Simulation summary

crystal, symmetry, system, functional, remark, result
Si2H6 adsorbed on aminated monoclinic HfO2 (001) with surface densities of 3.8 bridging NH2 and 3.8 bridging OH per nm², -, "coverage 0.95 per nm², intact", r2SCAN+rVV10, "not checked against measurements; the surface is metastable, as it has a lower form", "adsorption energy, negative when adsorption is favourable -0.50 eV"
ZrSi2, Cmcm, "C49 structure, axes c < a < b, in shear on (010) along [001], other stresses relaxed", r²SCAN, -, ΔV/V0 at shear strain γ = 1.4% 0.0 %; ΔV/V0 at shear strain γ = 3.5% 0.2 %; ΔV/V0 at shear strain γ = 7% 0.6 %; ΔV/V0 at shear strain γ = 10.5% 1.3 %; ΔV/V0 at shear strain γ = 14% 2.2 %; ΔV/V0 at shear strain γ = 15.8% 2.7 %
"Ir(111), with a quarter layer of O in fcc hollows (2×2)", -, "N atom (in C2H7NSi; bonded to 2 C and Si, and to Ir of the surface) of reacted SiH3(NMe2) (split into C2H7NSi (on Ir and O), H (on Ir) and OH (with O from the slab, with no bond to the surface)), coverage 0.98 per nm²", PBEsol ΔSCF on r2SCAN+rVV10 geometries, not checked against measurements; other products may be lower, "core-level N 1s binding-energy shift (relative to N bonded to 2 C and Si in gaseous SiH3(NMe2), after adding the adsorbate-free surface's work function) 0.03 eV"
magnesia (MgO), -, "Sn(Mg), net spin 1 μB at charge +1 and 0 μB at charge 0", HSE06 + one-dimensional multiphonon theory, "one charge is never the lowest (negative U); such values missed their lab check badly, and real capture can be far faster", "electron capture cross-section σn at room temperature via direct multiphonon emission, defect charge q = +1 before capture 7.9e-14 cm²; electron capture cross-section σn at 150 K via direct multiphonon emission, defect charge q = +1 before capture 1.3e-13 cm²; electron capture cross-section σn at 450 K via direct multiphonon emission, defect charge q = +1 before capture 7.5e-14 cm²; nonradiative electron capture coefficient at room temperature, direct multiphonon emission, for a center initially in charge state +1 1.6e-06 cm³/s; activation energy of the electron capture cross-section near 300 K, charge state +1 -0.01 eV"
bare Co(0001), -, "surface Co atom (bonded to H and 9 Co, and to P of the adsorbate; 0.1 Å above the adsorbate-free surface's top heavy atom) beside intact adsorbed PH3, coverage 1.19 per nm²", r2SCAN ΔSCF on r2SCAN+rVV10 geometries, "its lab check passed, but had no case like this; its calibration, in a metal, may not carry over; at best metastable, as a reacted form is lower; about the mean of a spin-split line", "binding energy of the Co 2p3/2 photoemission line (zero at the Fermi level, calibrated using one measured line) 778.43 eV"
"CHCHCH* → C2H2* + CH* on the Al/Cu-terminated η2-CuAl(001) surface, indexed with b < c < a", -, -, r2SCAN+rVV10//rev-vdW-DF2, not checked against measurements, ΔEr (each adsorbed species calculated separately) 0.64 eV
β-Si3N4(0001) with surface densities of 6.0 nm⁻² for NH2 and 6.0 nm⁻² for NH, -, "band of the Si-N stretch of NH2 bonded to Si (mixed with the motion of the slab's own bonds; one mode per cell) at the reacting site before the step N-H* + B2H6 → N-B2H5* + H2, 1.5 nm² cell", GGA-PBEsol, "not checked against measurements; rough, from few k-points", IR intensity per cell summed over both in-plane directions 160 km/mol
In2O3 in the amorphous phase, -, "O atom (bonded to 4 In at 2.09 to 2.27 Å), defect-free, quenched sample 5", HSE06 on r2SCAN geometries, such values missed their lab check; a learned potential made the glass, electric quadrupole coupling constant C_Q of the O-17 nucleus 3.25 MHz